{"formula": "TiFe2Zn20", "sg": "Fd-3m, no. 227", "xc": "SevenNet-0 (machine-learned potential)", "atomic volume [A^3/atom]": 14.5}
{"formula": "V2Nb3Ta2C7", "sg": "R3m", "case": "N substituting for C (site 5 of 7), 14.3% N", "xc": "r2SCAN+SOC", "DOS within ~0.4 eV of E_F [states/eV per atom]": 0.444}